- HgSr$_2$PAs [No. 36]: BLYP calculated smallest direct gap 0.236 eV
- calcium metaniobate (CaNb$_2$O$_6$) [No. 12]: GGA-PBEsol (remark: doubtful) hole mass (harmonic mean over directions) 1.374 m_e
- Yb2O2Te [P-3m1], at 3 GPa: r²SCAN-L mean electron effective mass 0.38 m_e
- 3R-molybdenum diselenide, +2% strain along [0001], no Poisson relaxation: HSE06+D3 mean electron effective mass 0.55 m_e; vs measured: MoSe2 (P63/mmc): electron mass 0.8 m_e (monolayer)